Crystal, Space group, System, Functional, Remark, Result
NpSeO5, -, sheet, PBEsol, -, theoretical widest gap near the Fermi level 1.566 eV; theoretical gap between filled and empty levels 0.025 eV
Ga2In3P5, Cm, -, r2SCAN, -, volume 23.5 Å³/atom
CrB-type BNi, -, "substitutional In impurity at the Ni site (In_{Ni}), 1 in 12", LDA, -, density of states within about 0.4 eV of the Fermi level 0.414 states/eV per atom
Cl2H2MoO3, Pmn21, "substitutional Ta impurity at the Mo site (Ta_{Mo}), 1 in 4", r2SCAN+rVV10, doubtful: it includes the strain energy of another functional's geometry, substitution energy -0.83 eV
RuInO4, -, "(001) film, about 8 Å thick (on the ordered crystal's own axes), with Se for the outermost O", HSE06, -, work function 5.70 eV
AsBrS, P21/m, "nanosheet, 2 layers", PET-OMAD-S+D3(BJ) (machine-learned potential), -, cleavage energy 0.40 J/m2
Al3AsGa2Sb4, Cm, "(010) slab, 6.4 Å film", sX-LDA, -, theoretical band gap 0.47 eV
MgO4Ru, -, "film, in (001) orientation,, about 10 Å thick (on the ordered crystal's own axes), with Se for the outermost O", BLYP, -, net moment 0.07 μB/atom